DFT results

K6Ag6BrF23 in Fmm2 was studied in r²SCAN, where its net magnetization equals 0.00 μB per atom.

tetragonal Cu2O5Sn2 in P4/mmm was studied in r²SCAN+rVV10, where its net magnetization equals 0.00 μB per atom.